compound & space group & system & method & result \\
\hline
TaN (tantalum nitride) & P-6m2 & freestanding [0001]-oriented nanowire, 1.34 nm in diameter,, Ta19N19 per period, 38 atoms in total & DFT-r2SCAN & broken-bond fraction of the ideal bulk-truncated structure (bulk bonds ≤ 2.67 Å) 14 %; proportion of under-coordinated atoms in the unrelaxed, as-cut geometry 39 % \\
Ru2Si & Pnma & freestanding [100]-oriented nanowire, 0.61 nm in diameter,, Ru8Si4 per period, 12 atoms in total & DFT-r2SCAN & broken-bond fraction of the ideal bulk-truncated structure (bulk bonds ≤ 2.94 Å) 40 %; proportion of under-coordinated atoms in the unrelaxed, as-cut geometry 100 % \\
NbSi2 (niobium disilicide) & P6222 & freestanding [0001]-oriented nanowire, 0.87 nm in diameter,, Nb9Si18 per period, 27 atoms in total & DFT-r2SCAN & broken-bond fraction of the ideal bulk-truncated structure (bulk bonds ≤ 3.14 Å) 30 %; proportion of under-coordinated atoms in the unrelaxed, as-cut geometry 81 % \\
Ta2N (ditantalum nitride) & P-3m1 & freestanding [2-1-10]-oriented nanowire, 0.47 nm in diameter,, Ta2N2 per period, 4 atoms in total & DFT-r2SCAN & broken-bond fraction of the ideal bulk-truncated structure (bulk bonds ≤ 2.61 Å) 33 %; proportion of under-coordinated atoms in the unrelaxed, as-cut geometry 50 % \\
AlMo3 & Pm-3n & freestanding [100]-oriented nanowire, 0.97 nm in diameter,, Al6Mo18 per period, 24 atoms in total & DFT-r2SCAN & broken-bond fraction of the ideal bulk-truncated structure (bulk bonds ≤ 3.32 Å) 29 %; proportion of under-coordinated atoms in the unrelaxed, as-cut geometry 79 % \\
IrAl3 & P63/mmc & freestanding [2-1-10]-oriented nanowire, 0.85 nm in diameter,, Al12Ir4 per period, 16 atoms in total & DFT-r2SCAN & broken-bond fraction of the ideal bulk-truncated structure (bulk bonds ≤ 3.06 Å) 29 %; proportion of under-coordinated atoms in the unrelaxed, as-cut geometry 88 % \\
TiAl & P4/mmm & free-standing 0.93 nm diameter [110] nanowire, indices of the four-atom cell, 12 atoms per repeat, as Al6Ti6 & DFT-r2SCAN & broken-bond fraction of the ideal bulk-truncated structure (bulk bonds ≤ 3.37 Å) 28 %; proportion of under-coordinated atoms in the unrelaxed, as-cut geometry 75 % \\